Computed values

| Crystal | Space group | Functional | Remark | Magnetic moment [μB/atom] |
|---|---|---|---|---|
| germanium | - | r2SCAN | - | 0.00 |
| TaMoC | Pnma | r2SCAN | - | 0.00 |
| Hf4Os3Zn | P4/mmm, #123 | r2SCAN | - | 0.00 |
| Cd7SnTe8 | F-43m, #216 | r²SCAN+rVV10 | - | 0.00 |
| BeGa2SnP4 | I-4, #82 | r2SCAN | - | 0.00 |
| ZnInNS | Pna2_1, #33 | r2SCAN | - | 0.00 |
| zirconium monotelluride | I4_1md, #109 | r2SCAN | - | 0.00 |
| orthorhombic beryllium silicon nitride | - | r²SCAN+rVV10 | - | 0.00 |
| Na3CuTa4O12 | Pm, #6 | r2SCAN | - | 0.00 |
| VW4B3 | Cmcm, #63 | r2SCAN | - | 0.00 |
| Ca4Bi2O9 | R-3c, #167 | r2SCAN | - | 0.00 |
| Y3MgWRh4 | I4mm, #107 | r2SCAN | - | 0.00 |
| Sc3N2 | R-3m, #166 | rev-vdW-DF2 | - | 0.00 |
| HfZrSi | Fmmm, #69 | r2SCAN | - | 0.00 |
| LiHf3Re2 | P-3m1, #164 | PBEsol | - | 0.00 |
| Ti10Sn2N5 | I4/mmm, #139 | r2SCAN | - | 0.00 |
| Co2BeSi | Fm-3m, #225 | r2SCAN | - | 0.00 |
| Ir4Zn2GaAl | P4/mmm | PBEsol | - | 0.00 |
| Y2HTe | P63mc | r²SCAN+rVV10 | the magnetic order is undecided | 0.16 |
| SrGaGeN3 | P21 | r2SCAN | - | 0.00 |
| Na3LuF6 | R3 | r2SCAN | - | 0.00 |
| Mg3Zn3In2N2S6 | Pca2_1, #29 | r2SCAN | - | 0.00 |
| Tl3Sr2YO8 | Pmc2_1, #26 | r2SCAN | - | 0.00 |
| C15 HfV2 | Fd-3m | PBEsol | - | 0.00 |
| Zr9O10 | Amm2 | r2SCAN | - | 0.00 |
| Pd4InSn | Pmc21 | r2SCAN | - | 0.00 |
| Mg6CdZnO8 | P4/mmm, #123 | r2SCAN | - | 0.00 |
| LaYScAlO6 | P2_1, #4 | r2SCAN | - | 0.00 |
| Ta2Ga | I4/mmm, #139 | r2SCAN | the magnetic order is undecided | 0.13 |
| Mo2Ni3P | R-3m | r2SCAN | the magnetic order is undecided | 0.24 |
| SrLa5Ga5SiO18 | P3, #143 | r2SCAN | - | 0.00 |
| stage-1 rubidium graphite | - | r2SCAN | - | 0.00 |